crystal  symmetry  functional  result
Ga6SnZn  #123  r2SCAN  R(450 nm) 92 %; R(550 nm) 92 %; R(633 nm) 92 %; R(650 nm) 92 %
As3Sc8Se4  #12  r2SCAN  ρλ along the worst axis 28.7 ×10⁻¹⁶ Ω m²
Ag2BaF8  #82  r2SCAN shifted to the HSE06 gap  refractive index in the long-wavelength limit 1.72; optical permittivity ε_opt 2.97; refractive index n (λ = 589 nm) 1.77; zero-frequency electronic birefringence Δn(0) 0.230; double refraction for 589 nm light 0.261; Abbe number (νd) 21
BHf2Rh6  #225  r2SCAN  small-sphere absorption in water over the 400–700 nm range 8.4 μm²/μm³; small-sphere absorption in water over the 700–1350 nm range 6.0 μm²/μm³